Simulation summary

Formula  Symmetry  System  Functional  Mean nearest-neighbour distance [Å]  Distance between the top and bottom atomic planes of the slab [Å]  Minimum nearest-neighbour distance [Å]
CuTi4Si4 (010)  #12  7.2 Å thin film  DFT-r2SCAN  2.415  5.660  2.270
Mn2YPN (100)  #63  3.6 Å thin film  DFT-r2SCAN  2.124  2.587  1.988
Ag2CdSiS3Se  Cm  (010) surface, 11.7 Å film  DFT-HSE06  2.292  11.60  2.059
InAgSe2 (11-20)  #166  9.9 Å thin film  DFT-r2SCAN  2.659  8.122  2.606
Ca2MgCu4  I4/mcm  (101) surface, 15.0 Å film  DFT-r2SCAN  2.556  14.49  2.314
PdRh2Ru (110)  #123  7.6 Å thin film  DFT-r2SCAN  2.584  5.806  2.529
HfRhCoGa  F-43m  (110) surface, 4.3 Å film  DFT-PBEsol  2.456  2.235  2.390
Au6RuHf2 (001)  #12  12.4 Å thin film  DFT-r2SCAN  2.773  10.53  2.587
AlIn8 (100)  #139  20.3 Å thin film  DFT-r2SCAN  3.131  18.18  3.012
Ti2TaAl9  C2/m  (100) surface, 13.7 Å film  DFT-r2SCAN  2.683  11.77  2.633
Cu2SiS3 (100)  #36  16.2 Å thin film  DFT-HSE06  2.167  14.65  2.075
Mo5Nb (010)  #12  4.5 Å thin film  DFT-r2SCAN  2.555  2.312  2.516